First-principles data

intermetallic FePt2Ni [Cmmm] was studied in r2SCAN+rVV10, where its computed band gap Eg equals 0.00 eV.

WPtCu [P4/nmm] (+2% biaxial strain in the (110) plane) was studied in MACE-MPA-0 (machine-learned potential), where its atomic volume equals 15.0 Å³ per atom.

Within rVV10, SnW4S3Se7 [P3m1] is found to have a DOS within ~0.4 eV of EF of 0.481 states/eV per atom, a Hill-averaged shear modulus GH of 25.43 GPa, a Young's modulus (Voigt–Reuss–Hill average) of 63.99 GPa, a c11 of 125.6 GPa, a c12 of 19.97 GPa and a c13 of 22.91 GPa.

Within PBEsol, hafnium gallium sulfide (HfGaS) [P4/nmm] is found to have an atomic volume of 16.9 Å³ per atom.